Compound; Space group; System; Functional; Remark; Result; measured
ordered Cd₀.₇₅Zn₀.₂₅O; Imm2; -; MACE-MPA-0 (machine-learned potential); -; volume per atom 15.0 Å³/atom; -
Zn6S5Se; P3m1; -; PBEsol; -; volume per atom 19.7 Å³/atom; -
Al₃B₅N₈; Pmm2; 3 GPa; HSE06@PBE; -; calculated band gap 4.90 eV; -
wurtzite ZnTe; P63mc; -1% uniaxial strain along [0001]; PBEsol; -; E(ε) − E(0) 1.011 meV/atom; -
Sr2TiSnO6; P4/mmm; -; PBE; -; formation energy -2.58 eV per atom; -
TaAuN₂; R3̄m; -; r²SCAN; -; formation energy -0.62 eV per atom; -
MgYAuSn; F-43m; -; PET-OMat-S (machine-learned potential); -; bulk modulus K 66 GPa; -
ZnCd₅S₅Se; P2; uniaxially strained by +1.5% along [001]; r²SCAN; -; "a-axis length 5.812 Å; lattice parameter b 5.799 Å; cell length c 9.361 Å; D_calc 4.806 g cm⁻³; mean nearest-neighbour (NN) spacing 2.476 Å; shortest Zn nearest-neighbour distance 2.357 Å"; -
Cd3ZnS4; P-43m; -1% biaxial strain in the (001) plane; PBEsol; without LO-TO splitting; highest optical phonon frequency at Γ 301 1/cm; -
In₂CdTe₄; Fmm2; -; r²SCAN; -; relative energy vs. I4̄ ordering 3.677 meV/atom; -
W₃TaS₈; Pmm2; -; LDA; -; N(E) within ~0.4 eV of EF 0.247 states/eV per atom; -
HgCdMg₃SSe₄; Pm; -; PBEsol; -; "shortest Cd nearest-neighbour distance 2.574 Å; largest Cd–ligand distance in the first coordination shell 2.640 Å"; -
YGaAl2N4; Pm; -; GW (G0W0 from PBE); -; calculated direct band gap 3.825 eV; -
L12 ZnPt₃; -; -; TPSS; -; formation energy -0.33 eV per atom; -
ordered Sn₀.₅Ge₀.₅Te; -; nanosheet, +2% in-plane biaxial strain; GLLB-SC; -; electron band mass 0.12 mₑ; -
Cu₂LaSi₂; I4/mmm; -; PBEsol; -; N(E) within ~0.2 eV of EF 0.282 states/eV per atom; -
CdZnTe2; I-42d; -; LDA; -; "VRH shear modulus G 17.86 GPa; Young's modulus E in the Hill approximation 47.69 GPa; C11 63.64 GPa; C12 40.72 GPa; C13 40.81 GPa"; -
chalcopyrite ZnSiSb₂; -; -; PBE; -; formation energy 0.03 eV per atom; -
Lu2TaNbO8; P2; -1.5% uniaxial strain along [100]; PBE; -; "a-axis length 5.023 Å; lattice parameter b 5.535 Å; cell length c 5.295 Å; D_calc 8.520 g cm⁻³; mean nearest-neighbour (NN) spacing 1.974 Å; shortest Lu nearest-neighbour distance 2.252 Å"; -
wurtzite InAs; -; (112̄0) biaxial strain, ε = +2.4%; PBEsol; -; "E(ε) − E(0) 10.25 meV/atom; mean in-plane stress σ∥ (positive = tensile) 2.438 GPa"; -
Ni₄PtPd₂Fe; P4mm; ε = +2.25% along [001], all other strain components zero; r²SCAN; -; magnetic moment per atom 0.90 Bohr magnetons per atom; -
GeSi₂O₆; C222; uniaxially strained by +3% along [010]; CHGNet 0.3.0 (machine-learned potential); -; volume per atom 15.0 Å³/atom; -
ordered HgS₀.₅Se₀.₅; P3m1; under biaxial strain of -3.6% in the (0001) plane, other dimensions fixed; LAK; -; calculated band gap 0.00 eV; -
NbNaS₂; P6₃/mmc; -; PET-MAD-S 1.6 (machine-learned potential); without LO-TO splitting; highest optical phonon frequency at Γ 398 1/cm; -
I-AuBr; I41/amd; -1% biaxial strain in the (110) plane; PBE+D3(BJ); -; "lowest zone-center optical phonon frequency (negative if imaginary) 10.93 1/cm; average ε∞ 5.690"; -
Ga₃TeSe₂; Cm; (001) biaxial strain, ε = -3.6%; PBE+D3(BJ); -; calculated band gap 0.36 eV; -
Pb₂Pd; I4/mcm; (001) biaxial strain, ε = +1%; r²SCAN+rVV10; -; calculated band gap 0.00 eV; unstrained Pb2Pd (C16, I4/mcm): band gap 0 eV (a metal, no gap)
In₄Te₅O; Cm; -; SevenNet-l3i5+D3(BJ) (machine-learned potential); -; "VRH shear modulus G 9.88 GPa; Young's modulus E in the Hill approximation 25.11 GPa; isotropic Poisson ratio (VRH) 0.271; isotropic aggregate VP 2.388 km s⁻¹; polycrystalline shear wave velocity 1.339 km s⁻¹; θD from elastic constants 137.6 K"; -
ZnHgMg₂Se₄; P4mm; -; r²SCAN; -; volume per atom 22.4 Å³/atom; -
PbSnGeTe4; -; sheet, +1.6% biaxial strain in its plane; r²SCAN; doubtful; work function 5.36 eV; -
BaSbPO₂; P4/mmm; -; r²SCAN; -; volume per atom 18.3 Å³/atom; -
CoPd; P3̄m1; -; vdW-DF2; -; magnetic moment per atom 1.05 Bohr magnetons per atom; CoPd (Fm-3m): saturation moment per atom 1.16 μB (extrapolated to 0 K and infinite field, magnetic induction)